Computed values

Task: estimate the r²SCAN result for Ba3Pd2Bi2S (space group R-3m, #166).
Answer: ω_p,mid/ω_p,min 13.8